Simulation summary

We ran r²SCAN on orthorhombic ScMo<sub>5</sub> in Cmmm, #65 and found that its bulk modulus B is 212 GPa.
We ran r²SCAN on orthorhombic Ti<sub>3</sub>RhPd<sub>2</sub> in Pmmm, #47 and found that its DOS(E<sub>F</sub>) is 0.86 per eV per atom.
We ran r2SCAN+U on BaMgVF7 in P21/c and found that its onset of opposite-spin states below the top of the valence band is 2.76 eV and its energy of the other spin channel's band edge above the conduction band minimum is 1.25 eV.
When orthorhombic YbCrSb<sub>3</sub> in Pbcm, #57 is calculated with r²SCAN, the absolute local spin moment on Cr including SOC is 3.21 μB.
We ran r²SCAN on tetragonal NiZnGa<sub>4</sub> in I4/mcm, #140 and found that its calculated electronic band gap is 0.00 eV.
We ran r2SCAN+rVV10 on triclinic C<sub>26</sub>H<sub>26</sub>BrN<sub>3</sub>O<sub>3</sub> in P1, #1 and found that its energy above the ground-state hull is 225 meV/atom, its E<sub>coh</sub> per atom is 4.95 eV atom⁻¹ and its theoretical density is 1.48 g/cm^3.
We ran r2SCAN+rVV10 on C10H7F3N2O2S in P-1 and found that its DOS effective mass m<sub>d</sub>* of the conduction band is 12 m_0, its N<sub>c</sub> at 300 K is 1e+21 cm^-3, its gap to the next-higher conduction band is 0.17 eV, its effective mass of holes is 11 m_0, its hole density-of-states effective mass is 7.7 m_0 and its N<sub>V</sub> (300 K) is 5.4e+20 cm^-3.
We ran r²SCAN on triclinic Ag<sub>4</sub>SF in P-1, #2 and found that its DOS effective mass m<sub>d</sub>* of the conduction band is 0.57 m_0, its N<sub>c</sub> at 300 K is 1.1e+19 cm^-3, its gap to the next-higher conduction band is 1.52 eV, its effective mass of holes is 0.66 m_0, its hole density-of-states effective mass is 0.73 m_0 and its N<sub>V</sub> (300 K) is 1.6e+19 cm^-3.